Simulation summary

Bi1 Fe1 Nb1 O6 Sr1 (R3) was studied in optB88-vdW+U, where its calculated E_gap equals 2.23 eV.
Au1 C2 Cd1 Hf4 (P-6m2) was studied in TPSS, where its calculated E_gap equals 0.00 eV.
Within PBEsol, Fe5 Sc1 (P6/mmm) ([1-100]–[11-20] shear strain: +1.5%) is found to have a calculated E_gap of 0.00 eV.
Cr3 Fe1 Ta2 (R-3m) was studied in PBEsol+DMFT, where its calculated E_gap equals 0.00 eV.
Within SCAN0, C₂HCl₅ (Pnma) (+0.8% [001] uniaxial strain) is found to have a calculated E_gap of 7.18 eV.
Within MN15, tetragonal BiOBr (P4/nmm) is found to have a calculated E_gap of 4.69 eV. Experiment gives it a band gap of 2.8 eV.
H3 Ni1 (R-3c) was studied in HSE12, where its calculated E_gap equals 0.00 eV.
Within PBEsol, CsCl-type ScRh is found to have a calculated E_gap of 0.00 eV. In experiments on it, the band gap is 0 eV (CsCl type, a metal, no gap).